crystal & case & theory & remark & log10 of the net rate per site in s⁻¹, ignoring competing reactions (150 °C) & log10 of the net rate per site in s⁻¹, ignoring competing reactions (250 °C) & log10 of the net rate per site in s⁻¹, ignoring competing reactions (350 °C) \\
\hline
amorphous HfO2 with 6.7 OH per nm² & reaction O-H* + HfCp(OMe)3 → O-Hf(C5H5)(OMe)2* + MeOH (HfCp(OMe)3 = (cyclopentadienyl)trimethoxohafnium) at a full inhibitor layer of acetic acid (bound by AcOH + OH* → C2H3O2* + H2O; 6.7 per nm²), less one molecule per cell,, 1.19 nm² cell, gas at 10 Pa & transition-state theory on ωB97M-V//r²SCAN+rVV10 & not checked against measurements; a spectator ligand has slipped on or left its metal; an unconfirmed saddle; one patch of a glass that a learned potential made; other bonds change too; with estimated vibrations & -1.8 & -2.9 & -3.6 \\